crystal & case & theory & remark & result \\
\hline
clean tungsten (110) surface & reaction AlMe2(OiPr) → AlMe(OiPr)* + Me* (AlMe2(OiPr) = isopropoxodimethylaluminium) at a full inhibitor layer of acetylacetone (enol) (bound by Hacac → C5H7O2* + ½ H2; 2.7 per nm²), 1.48 nm² cell & r²SCAN+rVV10 & not checked against measurements; from a constrained structure, not a true saddle & E$_{TS}$ relative to the separated reactants 0.31 eV; activation barrier from the adsorbed state 0.91 eV; ΔE$_{TS}$ = E$_{TS}$(with inhibitor) − E$_{TS}$(without inhibitor), best site on each surface 3.29 eV \\
amorphous Si3N4 with 4.3 NH2 and 4.3 NH per nm² & reaction N-H* + Hf(OtBu)4 → N-Hf(OtBu)3* + tBuOH (Hf(OtBu)4 = tetrakis(tert-butoxo)hafnium) at a full inhibitor layer of butanal (bound by butanal → C4H8O*; 0.9 per nm²), 1.16 nm² cell & HSE06-D3(BJ)//r²SCAN+rVV10 & not checked against measurements; an unconfirmed saddle; its edge-sharing tetrahedra may be unusually reactive; one patch of a glass that a learned potential made; the slab has a lower form & E$_{TS}$ relative to the separated reactants -0.81 eV; ΔE$_{TS}$ = E$_{TS}$(with inhibitor) − E$_{TS}$(without inhibitor), best site on each surface 0.20 eV \\
amorphous SiO2 of ordinary density, built by bond switching & reaction Si-O + HF → Si-F + H-O of one molecule with one Si-O bond, at one 1.63 Å bond picked as typical, with the attacked Si bonded to 4 O, and the leaving O to 2 Si at an angle of 130° to the bond & PBE0-D3(BJ) on r²SCAN+rVV10 geometries & barely checked against measurements; the glass is a bond-switching model; probably about 0.2 eV too low, to judge by coupled cluster on molecules & ΔE‡ (relative to the separated gas molecule and glass) 1.18 eV; activation energy relative to the molecule's lowest-energy state next to the bond 1.57 eV \\
clean ruthenium (0001) surface & reaction [C2H5O]* + MoCl5 → Cl* + [C2H5O]MoCl4 at a full inhibitor layer of ethanol (bound by EtOH → C2H5O* + ½ H2; 5.7 per nm²), 1.57 nm² cell & r²SCAN+rVV10 & not checked against measurements; a lower path may exist; from a constrained structure, not a true saddle; the products lie above the transition state; the top may be a constrained point on the way into the layer & E$_{TS}$ relative to the separated reactants -0.97 eV \\
amorphous HfO$_2$ with 6.7×10¹⁴ OH/cm² & reaction Hf(NMe2)4 → HfC8H24N4(H)* (in which the surface's O-H bond parts, with what it took from the surface in brackets; Hf(NMe2)4 = tetrakis(dimethylamido)hafnium) at a full inhibitor layer of ethanol (bound by EtOH + OH* → C2H5O* + H2O; 5.9 per nm²), less one molecule per cell,, 1.19 nm² cell & HSE06-D3(BJ)//r²SCAN+rVV10 & not checked against measurements; one patch of a glass that a learned potential made & E$_{TS}$ relative to the separated reactants -0.19 eV; activation barrier from the adsorbed state 0.75 eV; ΔE$_{TS}$ = E$_{TS}$(with inhibitor) − E$_{TS}$(without inhibitor), best site on each surface 2.28 eV \\
bare Cu(111) & reaction HfCl4 → HfCl3* + Cl* at a full inhibitor layer of pyridine (bound by pyridine → C5H4N* + ½ H2; 4.7 per nm²), less one molecule per cell,, 1.48 nm² cell & r²SCAN+rVV10 & not checked against measurements; the inhibitors move aside, over an unknown barrier; the top may be a constrained point on the way into the layer & E$_{TS}$ relative to the separated reactants -0.63 eV; ΔE$_{TS}$ = E$_{TS}$(with inhibitor) − E$_{TS}$(without inhibitor), best site on each surface 0.48 eV \\
bare amorphous Al$_2$O$_3$ surface & reaction [C4H12NSi]* + Hf(NMe2)4 → NMe2* + [C4H12NSi]Hf(NMe2)3* (Hf(NMe2)4 = tetrakis(dimethylamido)hafnium) at a full inhibitor layer of (dimethylamino)trimethylsilane (bound by SiMe3(NMe2) → SiC4H12N* + CH3*; 0.9 per nm²), 1.11 nm² cell & ωB97M-V//r²SCAN+rVV10 & not checked against measurements; a higher saddle may lie on the way; an unconfirmed saddle; one patch of a glass that a learned potential made & E$_{TS}$ relative to the separated reactants -0.15 eV; activation barrier from the adsorbed state 1.10 eV \\